DFT results

According to PBEsol+D3(BJ), monoclinic Cs2TeBr3Cl3 in #8 has an E_form of -1.72 eV atom⁻¹. According to DFT (PBEsol), CsBiSeTe in R3m has an E_form of -0.69 eV atom⁻¹. At the PET-OMat-S (machine-learned potential) level, tetragonal Al2NaLiS4 in #82 shows an E_form of -1.24 eV atom⁻¹. At the DFT (PBEsol) level, monoclinic Bi2Au2KCs3 in #6 shows an E_form of -0.41 eV atom⁻¹. At the DFT (PBEsol) level, rhombohedral AlCu2La in #166 shows an E_form of -0.30 eV atom⁻¹. At the MACE-MPA-0 (machine-learned potential) level, InAl3P3As in P3m1 shows an E_form of -0.47 eV atom⁻¹. At the r2SCAN meta-GGA level, CdSnGeZnO4 in Pm shows an E_form of -1.27 eV atom⁻¹. According to WC, orthorhombic InCaI3 in #63 (remark: doubtful: it includes the strain energy of another functional's geometry) has an E_form of -1.30 eV atom⁻¹. According to DFT (PBEsol), rhombohedral InPdO2 in #166 has an E_form of -0.97 eV atom⁻¹. According to HSE06 hybrid DFT, tetragonal Ta2Hf2CN3 in #99 has an E_form of -1.29 eV atom⁻¹. According to HSE06 hybrid DFT, orthorhombic Ba3GeS3O2 in #35 (remark: doubtful: it includes the strain energy of another functional's geometry) has an E_form of -2.03 eV atom⁻¹. According to optB86b-vdW, Ga4AlAs5 in I-4 (remark: doubtful: it includes the strain energy of another functional's geometry) has an E_form of -0.35 eV atom⁻¹.